[detailed balance with unit sticking on r²SCAN+rVV10//rev-vdW-DF2] CH2CHCHCO on Ru(0001) (remark: the same calculation in rev-vdW-DF2 missed its lab check on binding energies): common logarithm of the desorption rate coefficient k_des in s⁻¹ at 200 °C = -20.3, common logarithm of the desorption rate coefficient k_des in s⁻¹ at 300 °C = -13.4, common logarithm of the desorption rate coefficient k_des in s⁻¹ at 400 °C = -8.6
[detailed balance with unit sticking on r²SCAN+rVV10//rev-vdW-DF2] SiCl3I adsorbed on Si-terminated TiSi2(111) (Strukturbericht C54) (remark: the same calculation in rev-vdW-DF2 missed its lab check on binding energies): common logarithm of the desorption rate coefficient k_des in s⁻¹ at 200 °C = 12.4, common logarithm of the desorption rate coefficient k_des in s⁻¹ at 300 °C = 13.1, common logarithm of the desorption rate coefficient k_des in s⁻¹ at 400 °C = 13.5
[detailed balance with unit sticking on RPBE//rev-vdW-DF2] N2H4 adsorbed on Mo(321) (remark: the same calculation in rev-vdW-DF2 missed its lab check on binding energies): common logarithm of the desorption rate coefficient k_des in s⁻¹ at 200 °C = 5.5, common logarithm of the desorption rate coefficient k_des in s⁻¹ at 300 °C = 7.5, common logarithm of the desorption rate coefficient k_des in s⁻¹ at 400 °C = 8.8
[detailed balance with unit sticking on optB88-vdW//rev-vdW-DF2] SiF4 adsorbed on Si-terminated PtSi(011) (axes b < a < c) (remark: the same calculation in rev-vdW-DF2 missed its lab check on binding energies): common logarithm of the desorption rate coefficient k_des in s⁻¹ at 200 °C = 12.1, common logarithm of the desorption rate coefficient k_des in s⁻¹ at 300 °C = 12.5, common logarithm of the desorption rate coefficient k_des in s⁻¹ at 400 °C = 12.7
[detailed balance with unit sticking on r²SCAN+rVV10//rev-vdW-DF2] CH3CHCH2 adsorbed on Cu(111) (remark: the same calculation in rev-vdW-DF2 missed its lab check on binding energies): common logarithm of the desorption rate coefficient k_des in s⁻¹ at 200 °C = 9.7, common logarithm of the desorption rate coefficient k_des in s⁻¹ at 300 °C = 10.8, common logarithm of the desorption rate coefficient k_des in s⁻¹ at 400 °C = 11.5
[detailed balance with unit sticking on RPBE//rev-vdW-DF2] atomic fluorine adsorbed on Si-terminated TaSi2(10-12) (remark: the same calculation in rev-vdW-DF2 missed its lab check on binding energies): common logarithm of the desorption rate coefficient k_des in s⁻¹ at 200 °C = -35.1, common logarithm of the desorption rate coefficient k_des in s⁻¹ at 300 °C = -26.4, common logarithm of the desorption rate coefficient k_des in s⁻¹ at 400 °C = -20.4
[detailed balance with unit sticking on rev-vdW-DF2] HMe-amd adsorbed on Ni-terminated δ-Ni2Si(100) (axes b < a < c), HMe-amd: N,N'-dimethylacetamidine (remark: this method missed its lab check on binding energies): common logarithm of the desorption rate coefficient k_des in s⁻¹ at 200 °C = -1.5, common logarithm of the desorption rate coefficient k_des in s⁻¹ at 300 °C = 2.0, common logarithm of the desorption rate coefficient k_des in s⁻¹ at 400 °C = 4.4
[detailed balance with unit sticking on rev-vdW-DF2] Si3H8 adsorbed on NiSi(111) exposing both Ni and Si atoms (remark: this method missed its lab check on binding energies; some starts fell apart, so it may be short-lived): common logarithm of the desorption rate coefficient k_des in s⁻¹ at 200 °C = 10.6, common logarithm of the desorption rate coefficient k_des in s⁻¹ at 300 °C = 11.6, common logarithm of the desorption rate coefficient k_des in s⁻¹ at 400 °C = 12.2
[detailed balance with unit sticking on optB88-vdW//rev-vdW-DF2] HI on Si-terminated tetragonal MoSi2(112) (remark: the same calculation in rev-vdW-DF2 missed its lab check on binding energies; some starts fell apart, so it may be short-lived): common logarithm of the desorption rate coefficient k_des in s⁻¹ at 200 °C = 11.0, common logarithm of the desorption rate coefficient k_des in s⁻¹ at 300 °C = 11.6, common logarithm of the desorption rate coefficient k_des in s⁻¹ at 400 °C = 11.9
[detailed balance with unit sticking on RPBE//rev-vdW-DF2] AlH2Br on the Al-terminated (110) surface of Al3Ti (remark: the same calculation in rev-vdW-DF2 missed its lab check on binding energies): common logarithm of the desorption rate coefficient k_des in s⁻¹ at 200 °C = 2.5, common logarithm of the desorption rate coefficient k_des in s⁻¹ at 300 °C = 5.0, common logarithm of the desorption rate coefficient k_des in s⁻¹ at 400 °C = 6.8
[detailed balance with unit sticking on rev-vdW-DF2] MoI4 on the Si-terminated (110) surface of Mo3Si (remark: this method missed its lab check on binding energies): common logarithm of the desorption rate coefficient k_des in s⁻¹ at 200 °C = -23.5, common logarithm of the desorption rate coefficient k_des in s⁻¹ at 300 °C = -16.2, common logarithm of the desorption rate coefficient k_des in s⁻¹ at 400 °C = -11.1
[detailed balance with unit sticking on RPBE//rev-vdW-DF2] AlCl3 on the Al-terminated (110) surface of Al3Ta (remark: the same calculation in rev-vdW-DF2 missed its lab check on binding energies): common logarithm of the desorption rate coefficient k_des in s⁻¹ at 200 °C = 1.9, common logarithm of the desorption rate coefficient k_des in s⁻¹ at 300 °C = 4.4, common logarithm of the desorption rate coefficient k_des in s⁻¹ at 400 °C = 6.1
[detailed balance with unit sticking on r²SCAN+rVV10//rev-vdW-DF2] Al(CH3CH(CH2)CH3)2(CH2CHCH2) adsorbed on Al/Co-terminated CoAl(110) (remark: the same calculation in rev-vdW-DF2 missed its lab check on binding energies; a bond is so stretched that an adsorbate may be little more than its pieces; the program warned about an electronic state; some starts fell apart, so it may be short-lived; the slab's lower magnetic state isn't used): common logarithm of the desorption rate coefficient k_des in s⁻¹ at 200 °C = -17.5, common logarithm of the desorption rate coefficient k_des in s⁻¹ at 300 °C = -11.0, common logarithm of the desorption rate coefficient k_des in s⁻¹ at 400 °C = -6.5
[detailed balance with unit sticking on r²SCAN+rVV10//rev-vdW-DF2] SiBr3Cl on Si-terminated tetragonal WSi2(112) (remark: the same calculation in rev-vdW-DF2 missed its lab check on binding energies): common logarithm of the desorption rate coefficient k_des in s⁻¹ at 200 °C = 11.9, common logarithm of the desorption rate coefficient k_des in s⁻¹ at 300 °C = 12.7, common logarithm of the desorption rate coefficient k_des in s⁻¹ at 400 °C = 13.2
[detailed balance with unit sticking on optB88-vdW//rev-vdW-DF2] Si3H8 adsorbed on Si-terminated CoSi2(111) (remark: the same calculation in rev-vdW-DF2 missed its lab check on binding energies; an adsorbed state has a lower form, perhaps behind a barrier): common logarithm of the desorption rate coefficient k_des in s⁻¹ at 200 °C = 10.4, common logarithm of the desorption rate coefficient k_des in s⁻¹ at 300 °C = 11.4, common logarithm of the desorption rate coefficient k_des in s⁻¹ at 400 °C = 12.1
[detailed balance with unit sticking on rev-vdW-DF2] C2H2/TiSi(210) adsorption system (Si-terminated surface, crystal axes chosen so that b < c < a) (remark: this method missed its lab check on binding energies): common logarithm of the desorption rate coefficient k_des in s⁻¹ at 200 °C = -9.7, common logarithm of the desorption rate coefficient k_des in s⁻¹ at 300 °C = -5.0, common logarithm of the desorption rate coefficient k_des in s⁻¹ at 400 °C = -1.7
[detailed balance with unit sticking on optB88-vdW//rev-vdW-DF2] AlH(CH3)2 adsorbed on Al/Ni-terminated NiAl(110) (remark: the same calculation in rev-vdW-DF2 missed its lab check on binding energies): common logarithm of the desorption rate coefficient k_des in s⁻¹ at 200 °C = -0.7, common logarithm of the desorption rate coefficient k_des in s⁻¹ at 300 °C = 2.3, common logarithm of the desorption rate coefficient k_des in s⁻¹ at 400 °C = 4.5
[detailed balance with unit sticking on optB88-vdW//rev-vdW-DF2] N2 on Ir(211) (remark: the same calculation in rev-vdW-DF2 missed its lab check on binding energies): common logarithm of the desorption rate coefficient k_des in s⁻¹ at 200 °C = 5.7, common logarithm of the desorption rate coefficient k_des in s⁻¹ at 300 °C = 7.3, common logarithm of the desorption rate coefficient k_des in s⁻¹ at 400 °C = 8.4
[detailed balance with unit sticking on RPBE//rev-vdW-DF2] Al(C2H5)I2 adsorbed on Al-terminated θ-CuAl2(001) (remark: the same calculation in rev-vdW-DF2 missed its lab check on binding energies): common logarithm of the desorption rate coefficient k_des in s⁻¹ at 200 °C = 7.0, common logarithm of the desorption rate coefficient k_des in s⁻¹ at 300 °C = 8.8, common logarithm of the desorption rate coefficient k_des in s⁻¹ at 400 °C = 10.0
[detailed balance with unit sticking on optB88-vdW//rev-vdW-DF2] HCHO/HfSi(210) adsorption system (Si-terminated surface, crystal axes chosen so that b < c < a) (remark: the same calculation in rev-vdW-DF2 missed its lab check on binding energies): common logarithm of the desorption rate coefficient k_des in s⁻¹ at 200 °C = -2.3, common logarithm of the desorption rate coefficient k_des in s⁻¹ at 300 °C = 1.1, common logarithm of the desorption rate coefficient k_des in s⁻¹ at 400 °C = 3.4
[detailed balance with unit sticking on optB88-vdW//rev-vdW-DF2] CH3OH on Rh(111) (remark: the same calculation in rev-vdW-DF2 missed its lab check on binding energies): common logarithm of the desorption rate coefficient k_des in s⁻¹ at 200 °C = 9.2, common logarithm of the desorption rate coefficient k_des in s⁻¹ at 300 °C = 10.3, common logarithm of the desorption rate coefficient k_des in s⁻¹ at 400 °C = 11.1
[detailed balance with unit sticking on r²SCAN+rVV10//rev-vdW-DF2] CO2 on Co(0001) (remark: the same calculation in rev-vdW-DF2 missed its lab check on binding energies): common logarithm of the desorption rate coefficient k_des in s⁻¹ at 200 °C = 11.7, common logarithm of the desorption rate coefficient k_des in s⁻¹ at 300 °C = 12.0, common logarithm of the desorption rate coefficient k_des in s⁻¹ at 400 °C = 12.1
[detailed balance with unit sticking on rev-vdW-DF2] AlH2Br adsorbed on Al3Sc(111) exposing both Al and Sc atoms (remark: this method missed its lab check on binding energies; some starts fell apart, so it may be short-lived): common logarithm of the desorption rate coefficient k_des in s⁻¹ at 200 °C = -1.3, common logarithm of the desorption rate coefficient k_des in s⁻¹ at 300 °C = 1.7, common logarithm of the desorption rate coefficient k_des in s⁻¹ at 400 °C = 3.9
[detailed balance with unit sticking on optB88-vdW//rev-vdW-DF2] TaCl3 adsorbed on N-terminated ε-TaN(10-11) (remark: the same calculation in rev-vdW-DF2 missed its lab check on binding energies): common logarithm of the desorption rate coefficient k_des in s⁻¹ at 200 °C = -42.5, common logarithm of the desorption rate coefficient k_des in s⁻¹ at 300 °C = -32.1, common logarithm of the desorption rate coefficient k_des in s⁻¹ at 400 °C = -24.8
[detailed balance with unit sticking on optB88-vdW//rev-vdW-DF2] HBr(ads) on β-Mo2N(001) (Mo/N-term.) (remark: the same calculation in rev-vdW-DF2 missed its lab check on binding energies; some starts fell apart, so it may be short-lived): common logarithm of the desorption rate coefficient k_des in s⁻¹ at 200 °C = 8.9, common logarithm of the desorption rate coefficient k_des in s⁻¹ at 300 °C = 9.8, common logarithm of the desorption rate coefficient k_des in s⁻¹ at 400 °C = 10.5
[detailed balance with unit sticking on r²SCAN+rVV10//rev-vdW-DF2] SiH2Cl2 adsorbed on W(110) (remark: the same calculation in rev-vdW-DF2 missed its lab check on binding energies; some starts fell apart, so it may be short-lived): common logarithm of the desorption rate coefficient k_des in s⁻¹ at 200 °C = -16.4, common logarithm of the desorption rate coefficient k_des in s⁻¹ at 300 °C = -10.6, common logarithm of the desorption rate coefficient k_des in s⁻¹ at 400 °C = -6.6
[detailed balance with unit sticking on optB88-vdW//rev-vdW-DF2] Al(N(CH3)2)2(Me-amd) adsorbed on Al/Ir-terminated IrAl(110), Me-amd: N,N'-dimethylacetamidinate (remark: the same calculation in rev-vdW-DF2 missed its lab check on binding energies): common logarithm of the desorption rate coefficient k_des in s⁻¹ at 200 °C = -7.5, common logarithm of the desorption rate coefficient k_des in s⁻¹ at 300 °C = -2.1, common logarithm of the desorption rate coefficient k_des in s⁻¹ at 400 °C = 1.7
[detailed balance with unit sticking on rev-vdW-DF2] cyclo[CH2CH2CH2CHCH]/NbSi2(10-12) adsorption system (Si-terminated surface) (remark: this method missed its lab check on binding energies): common logarithm of the desorption rate coefficient k_des in s⁻¹ at 200 °C = 6.7, common logarithm of the desorption rate coefficient k_des in s⁻¹ at 300 °C = 8.6, common logarithm of the desorption rate coefficient k_des in s⁻¹ at 400 °C = 9.9